First-principles data

We ran mBJ on AlN (+3% axial strain along [11-20] at fixed cross-section) and found that its mean electron mass is 0.33 electron masses. When CSiTaW (Pmm2) is calculated with DFT-PBEsol, the lowest optical phonon at the zone centre (negative if imaginary) is 97.44 cm⁻¹. We ran DFT-r2SCAN on cristobalite-type BO4P (biaxially strained by +3% in the (100) plane) and found that its hole mass (harmonic mean over directions) is 3.833 m_e, its energy relative to the unstrained cell is 11.14 meV/atom and its mean in-plane stress, positive in tension is 6.149 GPa. We ran DFT-r2SCAN on B2 PdCu (Pm-3m) (+2% uniaxial strain along [110]) and found that its lowest optical phonon at the zone centre (negative if imaginary) is 205.1 cm⁻¹. We ran DFT-PBEsol on CaCuO2 (P4/mmm) (at 20 GPa) and found that its resistivity at 300 K is 4.1 μΩ cm. When Al2GaInP4 (I-42m) is calculated with DFT-PBEsol, the energy of formation is -0.43 eV per atom. When TeZn is calculated with GW (G0W0@PBE), the calculated smallest direct gap is 2.260 eV. Experiment gives it a band gap of 2.3 eV (bulk). We ran LAK on C2SiTa (R3m) and found that its density of states within about 0.2 eV of the Fermi level is 0.345 states/eV per atom and its mean Fermi velocity is 3.832 10⁵ m/s.